Simulation summary

[r²SCAN on HSE06 geometries] zinc blende gallium monoarsenide (F-43m), interstitial C atom, charge 0, spin 1, about Cs symmetry, nucleus: As with 4 Ga at 2.43 to 2.45 Å, 3.48 Å from the atom with the most spin, mean of 4 alike (remark: the isotropic part lacks core polarization; in a test radical the isotropic part was over 25% off the all-electron value): ⁷⁵As isotropic hyperfine coupling constant a_iso = 34.1 MHz, ⁷⁵As anisotropic hyperfine constant b (A∥ = a + 2b) = 5.27 MHz